Simulation summary

r2SCAN+rVV10 run on Re substitutional at the W site of freestanding single-layer 2H-WTe2 (remark: such values missed their lab check) finished: charge-state transition level (1+/0) referenced to the VBM = 0.61 eV, charge-state transition level (1+/0) under the CBM = 0.57 eV, ε(+1/0) vs. vacuum = -4.27 eV, charge-state transition level (0/1-) referenced to the VBM = 1.21 eV, charge-state transition level (0/1-) under the CBM = -0.03 eV, ε(0/-1) vs. vacuum = -3.67 eV
DD-PBE0 on HSE06 geometries run on beta-silicon nitride (P6_3/m, hexagonal), oxygen at an interstitial site, charge +1, spin 1/2, about C1 symmetry, nucleus: Si with 4 N at 1.69 to 1.80 Å, 1.8 Å from the atom with the most spin, the higher in isotropic coupling's size of 2 such (remark: the isotropic part lacks core polarization) finished: A_iso(²⁹Si) = 18.8 MHz, silicon-29 dipolar hyperfine coupling constant (A∥ − A_iso)/2 = -0.20 MHz
rev-vdW-DF2 run on TaCl2 adsorbed on the (10-12) facet of TaSi2 with Si as the terminating layer finished: Bader net charge Q_ads = 0.14 e, adsorption-induced work function shift Δφ for a surface area of 1.53 nm² per adsorbate = 0.15 eV, upper end of the adsorbate's harmonic vibrational spectrum = 355 1/cm
r2SCAN+rVV10 run on zinc-blende InSb (F-43m), Ta on In's site finished: Ta–Sb nearest-neighbour bond length for charge +1 = 2.73 Å, off-center displacement of Ta (charge state +1) = 0.07 Å, Ta–Sb nearest-neighbour bond length for charge 0 = 2.75 Å, off-center displacement of Ta (charge state 0) = 0.06 Å
HSE06 on r2SCAN geometries run on underdense amorphous InGaZnO4 of density 5.53 g/cm³, Zn atom (bonded to 4 O; 3.89 Å from the defect) at interstitial H (charge -1; as H on metal; nearest metals Zn at 1.6 Å, Zn at 1.7 Å, In at 3.2 Å, In at 3.4 Å and Zn at 3.4 Å) (remark: such values missed their lab check; a learned potential made the glass; usually not the lowest form at this charge) finished: ⁶⁷Zn quadrupolar coupling constant C_Q = -28.4 MHz
r2SCAN-D4/SMD//B3LYP-D4 run on the aqueous cleavage of the In-O bond of [In(OH)3-OSi(OH)3]⁻ (a cluster model of a silicate of In) by HF with H3O⁺, 3 further explicit waters, etchant at 1 mol/L, its parts already together, a path on which the metal first binds the new group (remark: this method missed its lab check; the metal has fewer neighbors than in many solids, so may react far more easily than its film; the metal may hold too few waters; ωB97M-V's barriers on metals are below measured ones; forms with a further bridge, which can be much lower, were left out) finished: largest free energy barrier at 25 °C measured from the reactants or any preceding minimum = 34.0 kJ/mol, log10(k_Eyring/s⁻¹) per bond at 25 °C with 1 mol/L pre-associated etchant = 6.8
ωB97X-D3(BJ) run on silyl-transfer reaction TiCl4 + SiH4 → Ti(SiH3)Cl3 + HCl in the gas phase finished: new Ti–Si bond length in the first product = 2.51 Å, first-product Mayer bond order for the newly created Ti–Si bond = 0.97, first product's Hirshfeld charge on titanium = 0.35 e, r_H–Cl (new bond in product 2) = 1.28 Å, Mayer bond order of the new H-Cl bond in the second product = 0.99
r2SCAN-D4/SMD//B3LYP-D4 run on the aqueous cleavage of the Si-O bond of SiF3-OB(OH)3⁻ (a cluster model of borosilicate glass) by OH⁻, 3 further explicit waters, etchant at 1 mol/L, an alternative to the lowest path found, associative path (remark: this method missed its lab check; continuum solvation is poor at so high a charge) finished: largest free energy barrier at 25 °C measured from the reactants or any preceding minimum = 60.6 kJ/mol